{"compound": "SrCuO2", "space_group": "Cmcm", "system": "-3.6% uniaxial strain along [001]", "method": "r²SCAN", "density of states within about 0.2 eV of the Fermi energy [states/eV per atom]": 0.172, "E(ε) − E(0) [meV per atom]": 12.61, "uniaxial normal stress (compression negative) [GPa]": -7.824}